Simulation summary

Calculations on a neutral Ta-on-Cr antisite in Ta3CrAl2C2 in P3m1 (32-atom cell) with PBEsol yield a density of states within about 0.4 eV of the Fermi level of 0.436 states/eV per atom. Calculations on a zinc atom occupying a copper lattice site (ZnCu) in tetragonal HfPt6Cu in #123 (1 in 4) with r2SCAN yield a density of states within about 0.4 eV of the Fermi level of 0.716 states/eV per atom. Calculations on a silicon atom occupying a bismuth lattice site (SiBi) in cubic Ag4SnBi in #216 (1 in 4) with HSE06 yield a density of states within about 0.4 eV of the Fermi level of 0.283 states/eV per atom. With LDA, we obtain for tetragonal TiAu2 in #139 a density of states within about 0.4 eV of the Fermi level of 0.801 states/eV per atom and a largest spin moment on one atom of 0.000 μB. Calculations on an iron atom occupying a nickel lattice site (FeNi) in tetragonal CoPtNi2 in #123 (6.25% Fe) with PBEsol yield a density of states within about 0.4 eV of the Fermi level of 1.294 states/eV per atom, a spin polarisation near the Fermi level of -58.93 %, a net spin moment of the cell of 30.94 μB and a largest spin moment on one atom of 2.784 μB. With AM05, we obtain for the neutral oxygen interstitial (O_i) in hexagonal La3Au2Ag3 in #189 (24-atom cell) a density of states within about 0.4 eV of the Fermi level of 0.699 states/eV per atom. Calculations on a neutral niobium-on-titanium antisite defect (NbTi) (next to 6 Nb and 8 Ti) in tetragonal TiNb in #139 (32-atom cell) with PBEsol yield a density of states within about 0.4 eV of the Fermi level of 1.617 states/eV per atom. Calculations on a zinc atom occupying a platinum lattice site (ZnPt) in rhombohedral PtTe in #166 (1 in 14) with rVV10 yield a density of states within about 0.4 eV of the Fermi level of 0.509 states/eV per atom. With GFN1-xTB (tight binding), we obtain for Sb substituting for Ge (site 3 of 5) in Ge5Si2C in Pm (1 in 20) a density of states within about 0.4 eV of the Fermi level of 0.217 states/eV per atom. Calculations on a neutral ruthenium monovacancy (VRu) in orthorhombic Ru2Cl5I in #38 (32-atom cell) with HSE06+D3(BJ) yield a density of states within about 0.4 eV of the Fermi level of 0.420 states/eV per atom. Calculations on Ag substituting for Au (next to 2 Si) in Ba2Au3Si in Pmm2 (1 in 12) with PBEsol yield a density of states within about 0.4 eV of the Fermi level of 0.562 states/eV per atom. Calculations on a neutral molybdenum-on-copper antisite defect (MoCu) in orthorhombic MoCuAl2 in #65 (32-atom cell) with r2SCAN yield a density of states within about 0.4 eV of the Fermi level of 0.437 states/eV per atom. Calculations on neutral interstitial ruthenium (Ru_i) in tetragonal La9Ru4In5 in #139 (36-atom cell) with vdW-DF-C09 yield a density of states within about 0.4 eV of the Fermi level of 0.731 states/eV per atom. Calculations on Sn substituting for Sb (8-fold site) in CaZn2Sb2 in Amm2 (1 in 12) with PBEsol yield a density of states within about 0.4 eV of the Fermi level of 0.193 states/eV per atom. With HSE06, we obtain for a tantalum atom occupying a silver lattice site (TaAg) in alpha′-Ag3In in #221 (1 in 24) a density of states within about 0.4 eV of the Fermi level of 0.255 states/eV per atom. With r2SCAN, we obtain for a neutral palladium monovacancy (VPd) (site 1 of 5) in tetragonal Pd14AuBi in #123 (32-atom cell) a density of states within about 0.4 eV of the Fermi level of 1.219 states/eV per atom. Calculations on hexagonal YPd6Sb4 in #187 with r2SCAN yield a density of states within about 0.4 eV of the Fermi level of 0.423 states/eV per atom. Calculations on orthorhombic Mg6ZnGa in #38 with MS0 yield a density of states within about 0.4 eV of the Fermi level of 0.332 states/eV per atom. Calculations on Zr substituting for Ti (site 2 of 2) in Ti3NiS6 in P-31c (1 in 12) with PBEsol yield a density of states within about 0.4 eV of the Fermi level of 0.432 states/eV per atom. Calculations on monoclinic Ru5Pt7 in #8 with HSE12 yield a density of states within about 0.4 eV of the Fermi level of 0.638 states/eV per atom. Calculations on a neutral Se vacancy (site 2 of 2) in Sc4GeSe3 in I4/mmm (32-atom cell) with r2SCAN yield a density of states within about 0.4 eV of the Fermi level of 0.433 states/eV per atom. Calculations on Zr substituting for In in Ni3In in P63/mmc (1 in 6) with r2SCAN yield a density of states within about 0.4 eV of the Fermi level of 0.846 states/eV per atom, a spin polarisation near the Fermi level of -34.10 % and a largest spin moment on one atom of 0.257 μB. Calculations on rhombohedral YMn2Si in #160 with PBEsol yield a density of states within about 0.4 eV of the Fermi level of 0.831 states/eV per atom. Calculations on a silver atom occupying a gold lattice site (AgAu) in hexagonal SrAu2Ga in #194 (1 in 16) with PBEsol yield a density of states within about 0.4 eV of the Fermi level of 0.468 states/eV per atom. With HSE06, we obtain for a zinc atom occupying a germanium lattice site (ZnGe) (site 2 of 3) in orthorhombic Y2AgNi3Ge4 in #21 (1 in 12) a density of states within about 0.4 eV of the Fermi level of 0.357 states/eV per atom. With OFR2, we obtain for a titanium atom occupying a zirconium lattice site (TiZr) in hexagonal HfZrAsP in #186 (1 in 8) a density of states within about 0.4 eV of the Fermi level of 0.297 states/eV per atom. Calculations on rhombohedral Sc3HfAl8 in #160 with HSE06 yield a density of states within about 0.4 eV of the Fermi level of 0.372 states/eV per atom. With r2SCAN, we obtain for a selenium atom occupying a bromine lattice site (SeBr) (site 3 of 4) in rhombohedral Sc7CBr12 in #146 (1 in 24) a density of states within about 0.4 eV of the Fermi level of 0.406 states/eV per atom. Calculations on orthorhombic SrNbO3 in #62 with PBEsol yield a density of states within about 0.4 eV of the Fermi level of 0.270 states/eV per atom. With PBEsol, we obtain for Fe substituting for Mn in Mn2ZrCSi in Cmcm (1 in 12) a density of states within about 0.4 eV of the Fermi level of 0.709 states/eV per atom, a spin polarisation near the Fermi level of -6.13 %, a net spin moment of the cell of 10.17 μB and a largest spin moment on one atom of 0.941 μB. Calculations on a cobalt atom occupying a nickel lattice site (CoNi) (site 1 of 4) in monoclinic Ti4Ni4Ge3Si5 in #6 (1 in 8) with r²SCAN+rVV10 yield a density of states within about 0.4 eV of the Fermi level of 0.600 states/eV per atom. Calculations on a neutral thallium monovacancy (VTl) (site 1 of 3) in orthorhombic Sr5Tl3 in #69 (32-atom cell) with HSE06 yield a density of states within about 0.4 eV of the Fermi level of 0.887 states/eV per atom.